Relaxed structures from a DFT study of gaseous BMe2(dmae); name: (2-dimethylaminoethoxy)dimethylborane

They can include metastable forms and fragments. An ion may have rearranged or come apart. Learned potentials proposed many of the starting structures.

The neutral form of BMe2(dmae) (1 B, 6 C, 16 H, 1 N and 1 O atoms, singlet), relaxed in ωB97X-D3(BJ):
25
pbc="F F F"
B -0.196 0.875 0.421
C 0.536 1.209 1.813
H 0.207 0.577 2.653
H 1.637 1.146 1.747
H 0.307 2.25 2.095
C 0.124 1.946 -0.756
H -0.359 2.895 -0.47
H -0.268 1.694 -1.757
H 1.199 2.168 -0.868
O -1.619 0.561 0.592
C -2.087 -0.217 -0.473
C -0.869 -0.955 -1.085
N 0.26 -0.691 -0.156
C 1.566 -0.747 -0.829
C 0.231 -1.659 0.96
H -2.842 -0.932 -0.102
H -2.573 0.396 -1.256
H -1.022 -2.04 -1.202
H -0.6 -0.539 -2.064
H 1.776 -1.767 -1.19
H 2.345 -0.445 -0.116
H 1.572 -0.05 -1.675
H 1.057 -1.442 1.649
H -0.718 -1.55 1.497
H 0.336 -2.686 0.573

The cation of BMe2(dmae) (1 B, 6 C, 16 H, 1 N and 1 O atoms, charge +1, doublet), relaxed in ωB97X-D3(BJ):
25
pbc="F F F"
B -0.285 0.466 0.797
C 0.618 1.237 1.789
H 0.739 0.657 2.721
H 1.627 1.43 1.397
H 0.157 2.196 2.064
C 0.326 2.503 -1.424
H -0.571 2.871 -0.921
H 0.25 2.151 -2.457
H 1.308 2.785 -1.034
O -1.589 0.652 0.554
C -2.127 -0.306 -0.373
C -0.901 -0.942 -1.028
N 0.168 -0.83 0.022
C 1.536 -0.773 -0.565
C 0.08 -1.964 1
H -2.748 -1.024 0.183
H -2.761 0.217 -1.1
H -1.037 -1.989 -1.332
H -0.57 -0.35 -1.89
H 1.715 -1.684 -1.152
H 2.271 -0.705 0.246
H 1.611 0.113 -1.207
H 0.808 -1.799 1.805
H -0.931 -2.008 1.425
H 0.308 -2.904 0.48

The neutral form of BMe(dmae) (1 B, 5 C, 13 H, 1 N and 1 O atoms, doublet), relaxed in ωB97X-D3(BJ):
21
pbc="F F F"
B -1.182 -0.048 0.361
C -2.225 0.104 -0.828
H -2.206 -0.746 -1.531
H -3.248 0.147 -0.422
H -2.084 1.033 -1.417
O -0.998 1.083 1.23
C 0.248 1.029 1.879
C 1.056 -0.102 1.212
N 0.394 -0.315 -0.101
C 0.833 0.704 -1.083
C 0.629 -1.669 -0.629
H 0.759 2.004 1.781
H 0.133 0.82 2.958
H 2.126 0.126 1.079
H 0.949 -1.036 1.777
H 0.284 0.553 -2.02
H 0.593 1.701 -0.691
H 1.916 0.621 -1.27
H 1.704 -1.831 -0.814
H 0.245 -2.396 0.097
H 0.073 -1.784 -1.569

The cation of BMe(dmae) (1 B, 5 C, 13 H, 1 N and 1 O atoms, charge +1, singlet), relaxed in ωB97X-D3(BJ):
21
pbc="F F F"
B 0.024 -1.043 -0.374
C -0.967 -1.713 -1.353
H -1.899 -1.978 -0.824
H -0.546 -2.642 -1.763
H -1.255 -1.057 -2.19
O 1.124 -1.56 0.18
C 1.795 -0.636 1.056
C 0.746 0.432 1.362
N -0.127 0.44 0.137
C -1.531 0.836 0.441
C 0.442 1.333 -0.926
H 2.121 -1.171 1.958
H 2.683 -0.243 0.538
H 0.118 0.128 2.21
H 1.154 1.433 1.554
H -2.118 0.815 -0.485
H -1.959 0.129 1.164
H -1.539 1.851 0.863
H -0.156 1.228 -1.84
H 1.481 1.043 -1.132
H 0.408 2.373 -0.575

The anion of BMe(dmae) (1 B, 5 C, 13 H, 1 N and 1 O atoms, charge -1, singlet), relaxed in ωB97X-D3(BJ):
21
pbc="F F F"
B -0.282 0.176 2.169
C -0.17 1.67 2.782
H -1.129 1.866 3.307
H 0.633 1.783 3.527
H -0.058 2.452 1.999
O -1.008 0.293 0.966
C -1.325 -0.845 0.203
C -0.99 -0.646 -1.277
N 0.411 -0.452 -1.65
C 0.939 0.876 -1.369
C 1.289 -1.486 -1.126
H -0.807 -1.725 0.625
H -2.415 -1.043 0.273
H -1.357 -1.54 -1.819
H -1.557 0.218 -1.664
H 1.888 1.009 -1.921
H 0.228 1.639 -1.724
H 1.125 1.062 -0.296
H 2.283 -1.394 -1.598
H 0.884 -2.481 -1.38
H 1.417 -1.435 -0.025
